First-principles data

Task: estimate the DFT (PBE) result for VTiCN in P4/mmm (+2% [001] uniaxial strain, lateral dimensions fixed).
Answer: density of states within about 0.2 eV of the Fermi energy 0.552 states/eV per atom and average Fermi velocity 4.768 10⁵ m/s

Task: estimate the r2SCAN meta-GGA result for CoTi in Pm-3m (remark: doubtful).
Answer: spin polarization near the Fermi level 65.77 %